the gas-phase ion-pair formation e⁻ + ScCl3(NCMe) → ScCl2(NCMe)⁺ + Cl⁻ + e⁻, NCMe: acetonitrile by r²SCAN-D4//ωB97X-D3(BJ) (remark: not checked against measurements) -> thermochemical threshold energy at 0 K 7.46 eV
beta-Si3N4 (space group P63/m), interstitial Pt, charge +1, spin 1/2, about Ci symmetry, nucleus: Si with 4 N at 1.73 to 1.74 Å, 5.65 Å from the atom with the most spin, mean of 2 alike by r²SCAN on HSE06 geometries -> net spin on the atom (in its Voronoi cell) 0.000 electrons
Si(110), with one H on each top Si atom, band of the antisymmetric Si-C stretch of CH3 bonded to Si (mixed with the rock of CH3 bonded to Si; one mode per cell) at the reacting site after the step Si-H* + SiMe3(NMe2) → Si-SiMe3* + HNMe2, 1.3 nm² cell by PBEsol (remark: not checked against measurements; the product may have lower forms; rough, from few k-points) -> infrared intensity (per cell, summed over both in-plane directions) 3.4 km/mol
one added water molecule (whole or as two hydroxyls) in amorphous In-Ga-Zn oxide (In:Ga:Zn = 2:3:1), mean over sites beside voids, Fermi level at the conduction band minimum, against water vapour by DD-PBE0 (remark: a learned potential made the glass; not checked against measurements, and a related check on crystals missed; without dispersion) -> formation energy (charge 0, as two hydroxyls) -0.83 eV, formation energy (charge 0, as a whole molecule) -0.23 eV
bixbyite indium oxide (space group Ia-3, cubic), Mg(In)-F(O) pair, charge +1, spin 1/2, on the In site with 6 O at a mean 2.18 Å, about C1 symmetry, nucleus: In with 5 O at 2.08 to 2.19 Å, 2.57 Å from the atom with the most spin by PBEsol on HSE06 geometries -> quadrupole coupling eQVzz/h of ¹¹⁵In 120 MHz, net spin on the atom (in its Voronoi cell) -0.001 electrons
amorphous indium gallium oxide with an atomic In:Ga ratio of 1:1, O atom (bonded to 4 In; 3.76 Å from the defect) at an O vacancy (charge +2; the missing O was bonded to 2 In and 1 Ga; nearest metals Ga at 2.5 Å, In at 2.5 Å, In at 2.6 Å, Ga at 2.7 Å and In at 3.4 Å) by r2SCAN (remark: such values missed their lab check; a learned potential made the glass) -> quadrupole coupling C_Q of ¹⁷O 2.77 MHz, field-gradient asymmetry η 0.86
aqueous conversion of [NiCl4(H2O)2]²⁻ (octahedral, triplet) to [NiCl4]²⁻ (tetrahedral, triplet), water in the balanced reaction taken as liquid by ωB97M-V/SMD//B3LYP-D4 with no outer waters (remark: not checked against measurements; a species may have a lower form) -> standard Gibbs energy change at 25 °C -18.3 kJ/mol
adsorbed CH4 on CH3-terminated amorphous SiO2, with 4.1 CH3 per nm² bonded to surface Si, molecular adsorption, coverage 0.69 nm⁻² by r²SCAN+rVV10 (remark: one small patch, and a learned potential made the glass) -> net Bader charge on the adsorbate 0.00 e, vacuum level shift on adsorption 0.02 eV
Σ11 (113)[1-10] symmetric tilt grain boundary of CaF2-structured CoSi2 with substitutional Cu on Co sites, 1.07 solute atoms/nm² by RPBE (remark: not checked against measurements; the solute's site lies off the boundary plane) -> segregation energy from the same sort of site in bulk CoSi2 (negative if bound) (most stable site) -0.08 eV
[Ni(C6H5O7)(H2O)3]⁻(aq), octahedral, triplet, ligand bound by 1 alcohol OH and 2 carboxyl O, protonated at coordinated alcohol O; ligand, in any protonation state: citrate by B3LYP-D4/C-PCM with no outer waters -> O-H bond length of the most positive H 0.971 Å, zero-point energy 502.6 kJ/mol, coordination number of Ni 6
wurtzite-structure ZnO containing 4.17 at.% sodium and 4.17 at.% indium relative to total cations, 0 GPa, Zn44Na2In2O48 quasirandom supercell, single configuration by LDA (remark: not checked against measurements) -> lattice constant a 3.216 Å, lattice constant c 5.173 Å
Cu (copper) (space group Fm-3m, cubic), selenium at a substitutional copper site at the extrinsic stacking fault on the (111) plane by PBEsol on r²SCAN geometries (remark: not checked against measurements) -> segregation energy (on the site nearest the fault plane, negative if bound) -0.165 eV
SiCl2I/RuSi(110) (CsCl-type, Ru/Si-terminated) by rev-vdW-DF2 (remark: this method missed its lab check) -> formation energy (against HCl(g), SiH4(g), HI(g) and H2(g)) -4.17 eV
gas-phase dissociation TaF5(py) → TaF5 + pyridine, py: pyridine by r²SCAN-D4//ωB97X-D3(BJ) (remark: not checked against measurements) -> bond dissociation energy at 0 K 1.42 eV
MgAl2O4 spinel (space group Fd-3m), C on Al's site by r²SCAN with HSE06 band edges (remark: this method missed its lab check on levels) -> zero phonon line (hole capture at charge 0) 4.02 eV, relaxation energy (hole capture at charge 0) 1.97 eV, mean phonon energy (hole capture at charge 0) 74 meV, lower bound on the Huang Rhys factor (hole capture at charge 0) 26.7, classical barrier to nonradiative capture (hole capture at charge 0) 0.53 eV, emission width at 300 K (hole capture at charge 0) 0.95 eV
B-tantalum pentoxide, point defect K(i), using elemental reference phases for the atomic chemical potentials by HSE06 (remark: a lower state may be missing; not checked against measurements) -> formation energy with Fermi level in mid gap 0.23 eV, most stable charge with Fermi level in mid gap 1 e, formation energy with Fermi level at valence band top (charge +1) -2.15 eV, formation energy with Fermi level at valence band top (charge 0) 2.43 eV
*CH3NCH2 → *CH3NCH + *H on TaSi2(10-12) (Si-terminated) by r²SCAN+rVV10//rev-vdW-DF2 (remark: the same calculation in rev-vdW-DF2 missed its lab check) -> activation barrier from the adsorbed reactant 0.87 eV, energy of the transition state relative to the gas-phase reactant -1.23 eV
dissociation of gas-phase ZrCl(OH)⁺ into Zr(OH)⁺ and Cl by ωB97M-V//ωB97X-D3(BJ) (remark: not checked against measurements) -> dissociation energy at 0 K 4.69 eV
amorphous multicomponent oxide with In, Ga and Zn cations in a mole ratio of 4:1:1, O atom (of a hydroxyl; neighbours In at 2.16 Å (which has 6 O), Zn at 2.21 Å (5 O), In at 2.40 Å (5 O); H at 1.002 Å; 1.0 Å from the defect) at interstitial H (charge -1; as a hydroxyl; nearest metals In at 2.6 Å, In at 2.6 Å, Zn at 2.7 Å, In at 2.8 Å and In at 2.8 Å) by HSE06 ΔSCF on r²SCAN geometries (remark: a learned potential made the glass; metals trap two of the electrons, and in HSE06 such forms are almost never as stable as charge +1; without the cell's charged background, about 0.2 eV higher per unit of positive charge) -> core-level O 1s binding-energy shift (relative to its element's mean in the defect-free film) 0.40 eV
AlH(CH3)I adsorbate on the aluminum-terminated (001) face of θ-CuAl2 by RPBE//rev-vdW-DF2 (remark: the same calculation in rev-vdW-DF2 missed its lab check on binding energies) -> harmonic free energy of adsorption at 10 Pa (200 °C) 0.11 eV, harmonic free energy of adsorption at 10 Pa (300 °C) 0.38 eV, harmonic free energy of adsorption at 10 Pa (400 °C) 0.65 eV
amorphous multicomponent oxide with In, Ga and Zn cations in a mole ratio of 1:3:2, O atom (bonded to 1 In and 3 Zn; 3.93 Å from the defect) at interstitial H (charge -1; as H on metal; nearest metals In at 1.8 Å, Ga at 2.7 Å, Ga at 2.7 Å, Zn at 2.8 Å and Zn at 2.9 Å) by HSE06 on r²SCAN geometries (remark: such values missed their lab check; a learned potential made the glass; usually not the lowest form at this charge) -> quadrupole coupling C_Q of ¹⁷O -2.47 MHz
an isolated pair of neutral Ga and Sr atoms, lowest electronic state found, relative to the separate atoms by scalar-relativistic ωB97M-V (remark: not checked against measurements) -> interaction energy (0.6 Å apart) 1060.3 eV, interaction energy (0.7 Å apart) 585.9 eV, interaction energy (0.8 Å apart) 344.2 eV, interaction energy (0.9 Å apart) 214.6 eV, interaction energy (1 Å apart) 139.8 eV, interaction energy (1.1 Å apart) 93.44 eV
tetragonal Nb5Ge3, r2SCAN-relaxed structure by PBEsol + Boltzmann transport with a constant relaxation time (remark: the same calculation in r2SCAN missed its lab check on Hall coefficients for a constant mean free path) -> ordinary weak-field Hall coefficient at 295 K (negative if electron-like) (field along a) -11.1 ×10⁻¹⁰ m³/C, ordinary weak-field Hall coefficient at 295 K (negative if electron-like) (field along c) -5.99 ×10⁻¹⁰ m³/C, ordinary weak-field Hall coefficient at 295 K (negative if electron-like) (averaged over directions) -9.37 ×10⁻¹⁰ m³/C
zinc-blende GeSi (space group F-43m), W on Ge's site, ordered model, neutral, 2 unpaired electrons, 1e20 defects/cm³ by HSE06 (partly with r²SCAN force constants) + T-matrix and Boltzmann transport (remark: the same calculation in r2SCAN missed its lab check; leaves out scattering by the defect's spin or reorientation; from a small supercell, whose images affect the defect strongly; the real, disordered material conducts heat much less well) -> lattice thermal conductivity at 200 K 57.8 W/(m K), lattice thermal conductivity at 400 K 34.7 W/(m K), lattice thermal conductivity at 600 K 26.6 W/(m K)